{"compound": "HfTiSe2Te2", "space_group": "Cm, No. 8", "method": "HSE06+D3(BJ)", "remark": "doubtful: it includes the strain energy of another functional's geometry", "formation enthalpy [eV/atom]": -1.1}
{"compound": "Ir3Cu", "space_group": "C2/m, No. 12", "system": "v_Ir⁰ (next to 3 Cu and 9 Ir), 36-atom cell", "method": "HISS", "electronic density of states near the Fermi level (within about 0.4 eV) [states/eV per atom]": 0.494}
{"compound": "(100)-oriented MgZnO2 surface", "space_group": "Pmma, No. 51", "system": "10.6 Å film", "method": "MACE-MPA-0 (machine-learned potential)", "E_surf [J/m^2]": 0.7}
{"compound": "MnFeAl2", "space_group": "I-4m2, No. 119", "method": "hybrid DFT (HSE06)", "theoretical E_gap [eV]": 0.0}